Relaxed structures from a DFT study of anatase TiO2 with 1 Lu for Ti and 1 F for O in 16 formula units; lowest arrangement found, stress-free

They can include metastable forms, forms that only their symmetry keeps from distorting, and reference structures, such as a clean host or a free molecule. Many lattices were held, and may come from another functional. Learned potentials proposed many of the starting structures, and made any amorphous part.

A crystal, started in the anatase structure (LuTi15O31F), loosely relaxed in PBEsol with the lattice free:
{"group": "Pm", "cell": {"a": 7.572, "b": 7.619, "c": 9.631, "beta": 90.08}, "sites": [["F", "1b", 0.2503, 0.5, 0.4774], ["Lu", "1b", 0.2494, 0.5, 0.2466], ["O", "1a", 0.001, 0, 0.7915], ["O", "1a", 0.2496, 0, 0.0464], ["O", "1a", 0.2497, 0, 0.4839], ["O", "1a", 0.5001, 0, 0.7912], ["O", "1a", 0.5007, 0, 0.2056], ["O", "1a", 0.7496, 0, 0.0418], ["O", "1a", 0.7503, 0, 0.4561], ["O", "1a", 0.9991, 0, 0.2057], ["O", "1b", 0.2496, 0.5, 0.0236], ["O", "1b", 0.5053, 0.5, 0.7864], ["O", "1b", 0.5137, 0.5, 0.1926], ["O", "1b", 0.749, 0.5, 0.027], ["O", "1b", 0.7495, 0.5, 0.4537], ["O", "1b", 0.985, 0.5, 0.1933], ["O", "1b", 0.9946, 0.5, 0.7867], ["O", "2c", 0.25, 0.2343, 0.3108], ["O", "2c", 0.2504, 0.25, 0.7127], ["O", "2c", 0.5005, 0.2547, 0.5432], ["O", "2c", 0.5006, 0.2477, 0.9538], ["O", "2c", 0.7497, 0.2492, 0.293], ["O", "2c", 0.7506, 0.2448, 0.7055], ["O", "2c", 0.9984, 0.2478, 0.9541], ["O", "2c", 0.9999, 0.2552, 0.5432], ["Ti", "1a", 0.2499, 0, 0.2472], ["Ti", "1a", 0.5015, 0, 0.9974], ["Ti", "1a", 0.7499, 0, 0.2508], ["Ti", "1a", 0.9971, 0, 0.9975], ["Ti", "1b", 0.4956, 0.5, 0.9915], ["Ti", "1b", 0.7492, 0.5, 0.2448], ["Ti", "1b", 0.9919, 0.5, 0.9921], ["Ti", "2c", 0.2501, 0.2336, 0.5114], ["Ti", "2c", 0.5043, 0.2498, 0.751], ["Ti", "2c", 0.7502, 0.2516, 0.4972], ["Ti", "2c", 0.9983, 0.25, 0.7512]]}

A crystal, started in the anatase structure (LuTi15O31F), relaxed in PBEsol with the lattice free:
{"group": "Pm", "cell": {"a": 7.586, "b": 7.556, "c": 9.717, "beta": 90.07}, "sites": [["F", "1a", 0.7502, 0, 0.7572], ["Lu", "1b", 0.75, 0.5, 0.5006], ["O", "1a", 0.0012, 0, 0.0409], ["O", "1a", 0.0024, 0, 0.4506], ["O", "1a", 0.2502, 0, 0.2897], ["O", "1a", 0.2505, 0, 0.7033], ["O", "1a", 0.4982, 0, 0.4506], ["O", "1a", 0.5005, 0, 0.0411], ["O", "1a", 0.7502, 0, 0.2911], ["O", "1b", 0.0067, 0.5, 0.0376], ["O", "1b", 0.013, 0.5, 0.4424], ["O", "1b", 0.2497, 0.5, 0.2799], ["O", "1b", 0.25, 0.5, 0.7029], ["O", "1b", 0.4868, 0.5, 0.4432], ["O", "1b", 0.4936, 0.5, 0.0378], ["O", "1b", 0.7502, 0.5, 0.2758], ["O", "1b", 0.7506, 0.5, 0.7263], ["O", "2c", 0.0015, 0.248, 0.2024], ["O", "2c", 0.0018, 0.2497, 0.7947], ["O", "2c", 0.2502, 0.2492, 0.5431], ["O", "2c", 0.2508, 0.2464, 0.9545], ["O", "2c", 0.4986, 0.2482, 0.2026], ["O", "2c", 0.4993, 0.2501, 0.7947], ["O", "2c", 0.7504, 0.2235, 0.5658], ["O", "2c", 0.7506, 0.2537, 0.9626], ["Ti", "1a", 0.0047, 0, 0.2452], ["Ti", "1a", 0.2503, 0, 0.4985], ["Ti", "1a", 0.4951, 0, 0.2454], ["Ti", "1a", 0.7503, 0, 0.4849], ["Ti", "1b", 0.2498, 0.5, 0.4933], ["Ti", "1b", 0.4926, 0.5, 0.2438], ["Ti", "1b", 0.9943, 0.5, 0.2433], ["Ti", "2c", 0.005, 0.2502, 0.9997], ["Ti", "2c", 0.2505, 0.2508, 0.7479], ["Ti", "2c", 0.4978, 0.2503, 0.9998], ["Ti", "2c", 0.7505, 0.2603, 0.7643]]}

A crystal, started in the anatase structure (LuTi15O31F), relaxed in r2SCAN+rVV10 with the lattice free:
{"group": "Pm", "cell": {"a": 7.593, "b": 7.566, "c": 9.693, "beta": 90.04}, "sites": [["F", "1a", 0.7501, 0, 0.7563], ["Lu", "1b", 0.75, 0.5, 0.5004], ["O", "1a", 0.0004, 0, 0.0406], ["O", "1a", 0.0023, 0, 0.4513], ["O", "1a", 0.2501, 0, 0.2893], ["O", "1a", 0.2504, 0, 0.7037], ["O", "1a", 0.4981, 0, 0.4513], ["O", "1a", 0.5006, 0, 0.0407], ["O", "1a", 0.7501, 0, 0.2911], ["O", "1b", 0.0069, 0.5, 0.0372], ["O", "1b", 0.0128, 0.5, 0.4432], ["O", "1b", 0.2499, 0.5, 0.2798], ["O", "1b", 0.25, 0.5, 0.7036], ["O", "1b", 0.487, 0.5, 0.4436], ["O", "1b", 0.4933, 0.5, 0.0373], ["O", "1b", 0.7501, 0.5, 0.2748], ["O", "1b", 0.7504, 0.5, 0.7269], ["O", "2c", 0.0014, 0.249, 0.7943], ["O", "2c", 0.0018, 0.2481, 0.203], ["O", "2c", 0.2502, 0.2493, 0.5426], ["O", "2c", 0.2505, 0.2462, 0.955], ["O", "2c", 0.4984, 0.2481, 0.2031], ["O", "2c", 0.4993, 0.2493, 0.7942], ["O", "2c", 0.7503, 0.2239, 0.5653], ["O", "2c", 0.7504, 0.254, 0.963], ["Ti", "1a", 0.0047, 0, 0.2455], ["Ti", "1a", 0.2502, 0, 0.4988], ["Ti", "1a", 0.4952, 0, 0.2456], ["Ti", "1a", 0.7502, 0, 0.4857], ["Ti", "1b", 0.2499, 0.5, 0.4928], ["Ti", "1b", 0.4955, 0.5, 0.2437], ["Ti", "1b", 0.997, 0.5, 0.2434], ["Ti", "2c", 0.0045, 0.2501, 0.9998], ["Ti", "2c", 0.2503, 0.2509, 0.7478], ["Ti", "2c", 0.4973, 0.2501, 0.9999], ["Ti", "2c", 0.7503, 0.2605, 0.764]]}

A crystal, started in the anatase structure (LuTi15O31F), relaxed in LDA with the lattice free:
{"group": "Pmm2", "cell": {"a": 7.501, "b": 7.527, "c": 9.622}, "sites": [["F", "1b", 0, 0.5, 0.2457], ["Lu", "1d", 0.5, 0.5, 0.4993], ["O", "1a", 0, 0, 0.2961], ["O", "1a", 0, 0, 0.7101], ["O", "1b", 0, 0.5, 0.7091], ["O", "1c", 0.5, 0, 0.2966], ["O", "1c", 0.5, 0, 0.7202], ["O", "1d", 0.5, 0.5, 0.273], ["O", "1d", 0.5, 0.5, 0.7247], ["O", "2e", 0.2469, 0, 0.0451], ["O", "2e", 0.2493, 0, 0.4573], ["O", "2f", 0.2246, 0.5, 0.4347], ["O", "2f", 0.2523, 0.5, 0.0368], ["O", "2g", 0, 0.2482, 0.5485], ["O", "2g", 0, 0.2492, 0.9592], ["O", "2h", 0.5, 0.237, 0.5569], ["O", "2h", 0.5, 0.2441, 0.9629], ["O", "4i", 0.2481, 0.2485, 0.797], ["O", "4i", 0.249, 0.2489, 0.2057], ["Ti", "1a", 0, 0, 0.5014], ["Ti", "1b", 0, 0.5, 0.5143], ["Ti", "1c", 0.5, 0, 0.5067], ["Ti", "2e", 0.2508, 0, 0.2521], ["Ti", "2f", 0.26, 0.5, 0.2361], ["Ti", "2g", 0, 0.2455, 0.7545], ["Ti", "2h", 0.5, 0.2493, 0.7565], ["Ti", "4i", 0.2501, 0.2466, 0.0002]]}
